DFT results

CaAg3O4 (Pm-3n) by DFT-r2SCAN → Ag 4d electron count per atom (filled states) 9.4, occupied Ag 4d band center relative to the Fermi level -4.48 eV, O 2p electron count per atom (filled states) 5.1, occupied O 2p band center relative to the Fermi level -3.94 eV
GeIrNiO6 (P-31c, #163) by r²SCAN+U → Ni 3d electron count per atom (filled states) 8.1, occupied Ni 3d band center relative to the valence band maximum -3.14 eV, Ge 4s electron count per atom (filled states) 0.6, occupied Ge 4s band center relative to the valence band maximum -7.94 eV, Ge 4p electron count per atom (filled states) 0.8, occupied Ge 4p band center relative to the valence band maximum -5.57 eV
C22H14Br2N2 (Pnc2) by r²SCAN+rVV10 → C 2p electron count per atom (filled states) 2.8, occupied C 2p band center relative to the valence band maximum -4.56 eV, H 1s electron count per atom (filled states) 0.7, occupied H 1s band center relative to the valence band maximum -5.40 eV, N 2p electron count per atom (filled states) 3.5, occupied N 2p band center relative to the valence band maximum -3.33 eV
titanium cobalt iridium arsenide (Ti2CoIrAs2) (Pm, #6) by DFT-r2SCAN → As 4s electron count per atom (filled states) 1.6, occupied As 4s band center relative to the valence band maximum -11.92 eV, As 4p electron count per atom (filled states) 3.8, occupied As 4p band center relative to the valence band maximum -4.14 eV
manganese fluoride (MnF5) (Pnma, #62) by r²SCAN+U+rVV10 → Mn 3d electron count per atom (filled states) 4.5, occupied Mn 3d band center relative to the valence band maximum -4.21 eV, F 2p electron count per atom (filled states) 5.4, occupied F 2p band center relative to the valence band maximum -2.31 eV
Cs2(O2)F6 (P1) by DFT-r2SCAN → Cs 5p electron count per atom (filled states) 6.0, occupied Cs 5p band center relative to the valence band maximum -4.77 eV, O 2p electron count per atom (filled states) 3.4, occupied O 2p band center relative to the valence band maximum -6.84 eV, F 2p electron count per atom (filled states) 5.4, occupied F 2p band center relative to the valence band maximum -1.65 eV
intermetallic LaSc2Cu2Ga2 (R-3m, #166) by DFT-r2SCAN → La 5d electron count per atom (filled states) 2.0, occupied La 5d band center relative to the Fermi level -2.04 eV, La 4f electron count per atom (filled states) 0.2, occupied La 4f band center relative to the Fermi level -1.28 eV, Sc 3d electron count per atom (filled states) 1.9, occupied Sc 3d band center relative to the Fermi level -1.65 eV
Ba2In7Ga (P-4m2) by DFT-r2SCAN → Ga 4s electron count per atom (filled states) 1.3, occupied Ga 4s band center relative to the Fermi level -5.76 eV, Ga 4p electron count per atom (filled states) 2.1, occupied Ga 4p band center relative to the Fermi level -2.83 eV